r²SCAN predicts that Ti$_4$Ta$_2$In in C2/m, No. 12 has a Ti 3d electron count per atom (filled states) of 2.9, a titanium 3d band centre (filled states only, Fermi level at zero) of -1.28 eV, a Ta 5d electron count per atom (filled states) of 4.1, a tantalum 5d band centre (filled states only, Fermi level at zero) of -1.66 eV, an In 5s electron count per atom (filled states) of 1.1 and an indium 5s band centre (filled states only, Fermi level at zero) of -6.33 eV.